DFT results

[BEEF-vdW] Y4Zn3Sn (space group R-3m), Cd substituting for Sn, 25% Cd: density of electronic states g(E) within roughly 0.4 eV on either side of the Fermi level = 0.773 states/eV per atom
[r²SCAN] MgNi4As2 (space group P42/mnm): density of electronic states g(E) within roughly 0.4 eV on either side of the Fermi level = 0.591 states/eV per atom
[r²SCAN] tetragonal CrPd14Te (space group P4/mmm), v_Pd× (site 1 of 5), 32-atom supercell: density of electronic states g(E) within roughly 0.4 eV on either side of the Fermi level = 1.141 states/eV per atom, spin polarization near EF = 23.80 %, largest atomic spin magnetic moment = 3.548 Bohr magnetons
[optB86b-vdW] rhombohedral Ba2PtSi (space group R3m): density of electronic states g(E) within roughly 0.4 eV on either side of the Fermi level = 0.772 states/eV per atom
[BEEF-vdW] orthorhombic SrPd2Bi (space group Pmmn): density of electronic states g(E) within roughly 0.4 eV on either side of the Fermi level = 0.492 states/eV per atom
[r²SCAN] β-W, Pb_W (12-fold site), substituted fraction x = 1/32: density of electronic states g(E) within roughly 0.4 eV on either side of the Fermi level = 0.520 states/eV per atom
[r²SCAN] tetragonal MgYPd5P2 (space group P4/mmm), Co_Pd (14-fold site), substituted fraction x = 1/20 (remark: doubtful): density of electronic states g(E) within roughly 0.4 eV on either side of the Fermi level = 0.291 states/eV per atom, total spin magnetic moment of the cell = 1.759 Bohr magnetons, largest atomic spin magnetic moment = 1.998 Bohr magnetons
[HSE] Zr2Ti2NbN5 (space group R3m), neutral Zr-on-Nb antisite, 40-atom cell (remark: doubtful: the cells may differ in a second way, such as a distortion that only some of them made, so their differences needn't come from the stated change): density of electronic states g(E) within roughly 0.4 eV on either side of the Fermi level = 0.304 states/eV per atom